DFT results

Formula; Symmetry; Theory; n_o(589 nm); Refractive index n in the crystallographic c direction at λ = 589 nm
Rb2TlBr5; I4mm; r²SCAN+rVV10 shifted to the HSE06 gap; 2.15; 1.91